r²SCAN+U gives AlVO3 (P1) a C11 of 313 GPa, a C12 of 88.2 GPa, a C13 of 112 GPa, a C22 of 310 GPa, a C23 of 111 GPa and a C33 of 262 GPa.
r2SCAN predicts that La2Cu3Ga (Fmmm) (remark: elastically unstable) has a C44 of 14.4 GPa, a C55 of 5.1 GPa and a C66 of -4.3 GPa.
r²SCAN+rVV10 gives FeCrSe4 (C2/m) a C44 of 23.2 GPa, a C55 of 13.8 GPa, a C66 of 13.4 GPa, a C15 of 0.4 GPa, a C25 of -8.9 GPa and a C35 of 6.8 GPa.
r²SCAN+U+rVV10 predicts that Ni(BF4)2 (C2/c) has a C46 of -2.1 GPa.
r²SCAN+rVV10 predicts that C3H5BrCuN3S (P21/c) has a C44 of 4.3 GPa, a C55 of 8.0 GPa, a C66 of 11.2 GPa, a C15 of -0.8 GPa, a C25 of 0.3 GPa and a C35 of -7.6 GPa.
r2SCAN predicts that TiV3Ga2C2 (P3m1) has a C11 of 342 GPa, a C12 of 92.7 GPa, a C13 of 108 GPa, a C33 of 326 GPa, a C44 of 141 GPa and a C14 of -2.0 GPa.
r2SCAN gives Mn3Fe (I4/mmm) a C11 of 163 GPa, a C12 of 68.3 GPa, a C13 of 76.6 GPa, a C33 of 144 GPa, a C44 of 95.9 GPa and a C66 of 116 GPa.
r²SCAN+rVV10 predicts that Cs3AuCl2 (Immm) has a C44 of 2.4 GPa, a C55 of 16.7 GPa and a C66 of 2.3 GPa.
r²SCAN+rVV10 gives Ba2GaSnAs (P21/m) a C46 of -3.6 GPa.
r2SCAN gives LaMg2Pd (Cmcm) a C44 of 30.8 GPa, a C55 of 44.1 GPa and a C66 of 20.4 GPa.
r2SCAN gives BaZrV2O8 (C2/m) a C44 of 37.1 GPa, a C55 of 21.8 GPa, a C66 of 25.6 GPa, a C15 of -15.8 GPa, a C25 of -11.4 GPa and a C35 of -4.6 GPa.
r2SCAN gives BaMo2O5(SeO3)2 (Cmc2_1) a C44 of 24.5 GPa, a C55 of 39.7 GPa and a C66 of 31.1 GPa.